Calculated properties

compound & symmetry & theory & result \\
\hline
Ni2UO2(PO4)2 & C2/m & hybrid DFT (HSE06) & computed minimum direct band gap 3.34 eV; computed energy gap including spin-orbit interaction 3.17 eV \\
monoclinic Na3Y2InO6 & No. 12 & DFT (r2SCAN) & m* of holes at 9° from the normal to (100) 3.5 m₀; effective mass of holes in the b direction 4.3 m₀; hole effective mass at 9° from the c axis 6.8 m₀ \\
monoclinic W2Mo5 & No. 12 & DFT (r2SCAN) & NN Mo–Mo separation 2.73 Å; first-neighbor distance r(W–Mo) 2.73 Å \\
orthorhombic La3Ge & No. 62 & DFT (r2SCAN) & occupation n_5d per La atom 2.1; occupied La 5d band center relative to the Fermi level -1.24 eV; occupation n_4f per La atom 0.1; occupied La 4f band center relative to the Fermi level -1.01 eV; occupation n_4s per Ge atom 1.4; occupied Ge 4s band center relative to the Fermi level -7.91 eV \\
AgCuOTe & P4/nmm & hybrid DFT (HSE06) & largest unsigned sphere-projected magnetic moment among copper sites 0.69 μ_B \\
tetragonal LaRuAsN & No. 129 & DFT (r2SCAN) & electric field gradient V_zz at N 2.31 ×10²¹ V/m²; asymmetry parameter η of the N EFG tensor 0.00; size of the N NMR quadrupolar coupling C_Q 1.14 MHz; highest zero-field quadrupole resonance frequency of the N nuclei 0.855 MHz \\
orthorhombic Sc7Ni2Te2 & No. 44 & DFT (r2SCAN) & density of states at the Fermi energy including spin-orbit interaction 0.74 per eV per atom \\
monoclinic Sn(BF4)2 & No. 12 & r²SCAN+rVV10 & bulk modulus B 46 GPa \\
triclinic C13H9IN2O2 & No. 2 & r²SCAN with spin–orbit coupling & magnitude of the valence-band spin splitting 0.00 meV; spin-splitting parameter α of the valence band 0.00 eV Å; spin splitting of the conduction band 0.00 meV; spin-splitting coefficient α for conduction electrons 0.00 eV Å \\
monoclinic Mo2OF8 & No. 12 & r²SCAN+U+rVV10 & spin splitting between the valence band edges 3.06 eV; conduction band edge splitting ΔE_c between spin channels 0.93 eV \\
orthorhombic NaBeCrSe3 & No. 63 & DFT (r2SCAN) & size of the Be NMR quadrupolar coupling C_Q 0.267 MHz; highest zero-field quadrupole resonance frequency of the Be nuclei 0.153 MHz; electric field gradient V_zz at Cr 3.70 ×10²¹ V/m²; asymmetry parameter η of the Cr EFG tensor 0.29; size of the Cr NMR quadrupolar coupling C_Q 13.4 MHz; highest zero-field quadrupole resonance frequency of the Cr nuclei 6.81 MHz \\
monoclinic Hf2Ta4Ga3C3 & No. 15 & DFT (r2SCAN) & first-neighbor distance r(Ta–C) 2.16 Å; first-neighbor distance r(Hf–C) 2.27 Å; first-neighbor distance r(Ta–Ga) 2.81 Å \\
tetragonal Mg8In5Ga & No. 82 & DFT (r2SCAN) & interband ε_2 at 0.5 eV 188; interband ε_2 at 0.75 eV 132; interband ε_2 at 1 eV 89; interband ε_2 at 1.25 eV 58; interband ε_2 at 1.5 eV 38; interband ε_2 at 2 eV 19 \\
triclinic CaLa4Cu6S10 & No. 2 & DFT (r2SCAN) & bulk modulus B 76 GPa \\
tetragonal AgAl & No. 129 & DFT (r2SCAN) & real permittivity ε′ at 633 nm -15; ε_2 at 633 nm 20 \\
rhombohedral KZnP3O9 & No. 146 & DFT (r2SCAN) & average electron effective mass 0.54 m₀ \\
hexagonal Mg3PdAu2Ga3 & No. 189 & DFT (r2SCAN) & size of the Pd NMR quadrupolar coupling C_Q 72.5 MHz; highest zero-field quadrupole resonance frequency of the Pd nuclei 21.7 MHz; electric field gradient V_zz at Ga 4.05 ×10²¹ V/m²; asymmetry parameter η of the Ga EFG tensor 0.56; size of the Ga NMR quadrupolar coupling C_Q 16.8 MHz; highest zero-field quadrupole resonance frequency of the Ga nuclei 8.80 MHz \\
La5Cu2Zn & I4/mcm & DFT (r2SCAN) & mean atoms-in-molecules (AIM) charge on La 0.85 e; mean atoms-in-molecules (AIM) charge on Cu -1.38 e; mean atoms-in-molecules (AIM) charge on Zn -1.49 e \\
monoclinic KCaCoCl5 & No. 15 & r²SCAN+U+rVV10 & average spin moment per Co atom including induced moments 3 μ_B \\
triclinic C15H13F2NO4 & No. 2 & r²SCAN+rVV10 shifted to the HSE06 gap & n (λ = 589 nm, E at 23° to b) 1.57; refractive index at 589 nm in a direction 31° from the a axis 1.85; refractive index (589 nm, nearly ⊥ ab plane) 2.07 \\
tetragonal Sc2MnPd9 & No. 123 & DFT (r2SCAN) & first-neighbor distance r(Mn–Pd) 2.77 Å; NN Pd–Pd separation 2.77 Å; first-neighbor distance r(Sc–Pd) 2.79 Å \\
tetragonal Rb4CrSe4 & No. 137 & hybrid DFT (HSE06) & computed minimum direct band gap 1.99 eV \\
monoclinic GaHf2Te4 & No. 12 & r²SCAN+rVV10 & Ga 4s projected DOS at the Fermi level (states/eV per Ga atom) 0.023; Ga 4p projected DOS at the Fermi level (states/eV per Ga atom) 0.19; Hf 5d projected DOS at the Fermi level (states/eV per Hf atom) 0.86; Te 5s projected DOS at the Fermi level (states/eV per Te atom) 0.006; Te 5p projected DOS at the Fermi level (states/eV per Te atom) 0.089 \\
rhombohedral Co2FeGeO6 & No. 146 & hybrid DFT (HSE06) & computed E_gap 2.96 eV \\
Cs2CdBiH & P21/m & r²SCAN+rVV10 & mean atoms-in-molecules (AIM) charge on Cs 0.71 e; mean atoms-in-molecules (AIM) charge on Cd 0.17 e; mean atoms-in-molecules (AIM) charge on Bi -1.06 e; mean atoms-in-molecules (AIM) charge on H -0.54 e \\
orthorhombic CoMoTeO6 & No. 18 & r²SCAN+U+rVV10 & average spin moment per Co atom including induced moments 3 μ_B \\
tavorite LiCr(PO4)F & - & hybrid DFT (HSE06) & computed E_gap 4.20 eV \\
tetragonal RbLiMgPo2 & No. 119 & r²SCAN+rVV10 & electric field gradient V_zz at Po -23.2 ×10²¹ V/m²; asymmetry parameter η of the Po EFG tensor 0.55 \\
rhombohedral Ba2Cu2Zn15 & No. 166 & DFT (r2SCAN) & interband ε_2 at 3 eV 11; interband ε_2 at 5 eV 4.0 \\
triclinic UHBr6 & No. 2 & r²SCAN+rVV10 & density of states effective mass for electrons 16 m₀; effective DOS N_c (T = 300 K) 1.6e+21 cm^-3; separation between the lowest conduction band and the next one of the same spin 0.07 eV; m_h* (DOS) 27 m₀; effective valence band density of states (300 K) 3.5e+21 cm^-3; VB1–VB2 splitting in the spin channel of the VBM 0.29 eV \\
rhombohedral Li2O2 & No. 160 & r²SCAN shifted to the HSE06 gap & long-wavelength refractive index 1.65; electronic part of the relative permittivity (ε_el) 2.73; optical constant n at 589 nm 1.67; birefringence in the long-wavelength limit 0.369; birefringence Δn at 589 nm 0.388; V_d 43 \\
BaSrLaBiO6 & P-1 & r²SCAN shifted to the HSE06 gap & threshold energy for direct absorption of 1 per micrometer 4.00 eV; computed optical absorption onset relative to E_g 0.49 eV; threshold energy for direct absorption of 10 per micrometer 4.25 eV; α at 589 nm (direct transitions only) 0.00 per μm; maximum theoretical PV efficiency for a 0.5-micrometer-thick absorber (direct absorption only) 0.0 % \\